Measurements on LiMnPO4 (lithiophilite, Pnma) find a density of 3.34 g/cm³. We ran r²SCAN+U on LiMnPO4 in Cmcm, orthorhombic and found that its density is 3.56 g/cm³.

We ran r²SCAN+rVV10 on the lutetium aluminum selenide LuAlSe3 in Cmc2_1, orthorhombic and found that its density is 5.52 g/cm³, its energy above competing phases is 14 meV/atom and its cohesive energy is 4.82 eV/atom.

When ZnAu2SnTe4 in I-4 (no spin) is calculated with r²SCAN+rVV10, the density is 7.30 g/cm³, the cohesive energy is 3.01 eV/atom and the states at Fermi level is 0.021 per eV per atom.

When the titanium tantalum sulfide TiTaS4 in C2/m, monoclinic is calculated with r²SCAN+rVV10, the density is 5.10 g/cm³, the energy above competing phases is 1 meV/atom, the cohesive energy is 5.63 eV/atom and the states at Fermi level is 0.37 per eV per atom.